Simulation summary

GaNiTi (space group I4mm, tetragonal) | hybrid DFT (HSE06) | density of states within about 0.2 eV of the Fermi level 0.482 states/eV per atom | mean Fermi velocity 4.229 10⁵ m/s | shear modulus (Hill average) 65.50 GPa | Young's modulus (Hill average) 172.3 GPa | elastic constant C11 210.8 GPa | elastic constant C12 121.6 GPa